First-principles data

Compound & Symmetry & Theory & Lowest optical-branch frequency at the BZ center (negative for an imaginary mode) [cm^-1] \\
\hline
hexagonal ZnRuAs & P-62m, #189 & MACE-MPA-0 (machine-learned potential) & 41.31 \\